Computed values

Formula & Symmetry & System & Functional & Remark & Result \\
\hline
calcium ferrite-type strontium indate & - & Sc incorporated on the Sr sublattice (Sc$_{\mathrm{Sr}}$) & a hydrogen-like model (on r²SCAN's band mass) & a hydrogen-like estimate & HSE06 donor ionization energy 0.02 eV; HSE06 depth of the defect's deepest level from the nearer band edge 0.02 eV \\
monoclinic Mg$_6$Se$_5$S & C2/m & Nb incorporated on the Mg sublattice (Nb$_{\mathrm{Mg}}$) & the study of a defect in HSE06 (with r²SCAN's lattice and size correction) & - & HSE06 donor ionization energy 1.10 eV; HSE06 depth of the defect's deepest level from the nearer band edge 1.10 eV \\
cubic Ga$_7$AlP$_8$ & F-43m & Ge incorporated on the Ga sublattice (Ge$_{\mathrm{Ga}}$) & the study of a defect in HSE06 (with r²SCAN's lattice and size correction) & - & HSE06 donor ionization energy 0.21 eV; HSE06 depth of the defect's deepest level from the nearer band edge 0.21 eV \\
skippenite (Bi2TeSe2) & R-3m & Ge on Bi's site & the study of a defect in HSE06 (with r²SCAN+rVV10's lattice and size correction) & - & HSE06 donor ionization energy 0.72 eV; HSE06 defect acceptor level above the VBM 0.45 eV; HSE06 depth of the defect's deepest level from the nearer band edge 0.45 eV \\
Ca2WO5 & P21/c & W on Ca's site & the study of a defect in HSE06 (in r²SCAN's lattice) & - & HSE06 donor ionization energy 0.79 eV; HSE06 defect acceptor level above the VBM 3.60 eV; HSE06 depth of the defect's deepest level from the nearer band edge 1.10 eV \\
Mg5CdS6 & C2/m & Sb on Mg's site & the study of a defect in HSE06 (with r²SCAN's lattice and size correction) & - & HSE06 donor ionization energy 0.08 eV; HSE06 defect acceptor level above the VBM 2.99 eV; HSE06 depth of the defect's deepest level from the nearer band edge 0.50 eV \\
monoclinic Sn$_2$WO$_5$ & P2$_1$/c & Cl interstitial (Cl$_{\mathrm{i}}$) & the study of a defect in HSE06 (with r²SCAN+rVV10's lattice and size correction) & - & HSE06 donor ionization energy 1.17 eV; HSE06 defect acceptor level above the VBM 1.74 eV; HSE06 depth of the defect's deepest level from the nearer band edge 1.17 eV \\
monoclinic CaTiGeO$_5$ & C2/c & Cl incorporated on the O sublattice (Cl$_{\mathrm{O}}$) & the study of a defect in HSE06 (with r²SCAN's lattice and size correction) & - & HSE06 donor ionization energy 0.49 eV; HSE06 defect acceptor level above the VBM 4.03 eV; HSE06 depth of the defect's deepest level from the nearer band edge 0.49 eV \\
monoclinic Cu$_2$Ga$_2$Te$_3$S & C2 & Ag interstitial (Ag$_{\mathrm{i}}$) & the study of a defect in HSE06 (with r²SCAN+rVV10's lattice and size correction) & - & HSE06 donor ionization energy 0.33 eV; HSE06 defect acceptor level above the VBM 1.23 eV; HSE06 depth of the defect's deepest level from the nearer band edge 0.33 eV \\
tetragonal Zn$_2$GeTe$_4$ & I-4 & Ge-site vacancy (V$_{\mathrm{Ge}}$) & the study of a defect in HSE06 (with r²SCAN+rVV10's lattice and size correction) & - & HSE06 donor ionization energy 0.56 eV; HSE06 defect acceptor level above the VBM 0.81 eV; HSE06 depth of the defect's deepest level from the nearer band edge 0.48 eV \\
orthorhombic Lu$_3$TaO$_7$ & C222$_1$ & vanadium incorporated on the Lu sublattice & the study of a defect in HSE06 (with r²SCAN's lattice and size correction) & - & HSE06 donor ionization energy 2.69 eV; HSE06 defect acceptor level above the VBM 3.75 eV; HSE06 depth of the defect's deepest level from the nearer band edge 2.44 eV \\
tetragonal Hg$_4$BeSe$_5$ & I-4 & H interstitial (H$_{\mathrm{i}}$) & a hydrogen-like model (on r²SCAN+rVV10's band mass) & a hydrogen-like estimate & HSE06 donor ionization energy 0.00 eV; HSE06 depth of the defect's deepest level from the nearer band edge 0.00 eV \\